* B20 NiSi [#198], Ir replacing Si, 1 out of 16: SCAN+rVV10 (remark: doubtful: it includes the strain energy of another functional's geometry) substitution energy -1.5 eV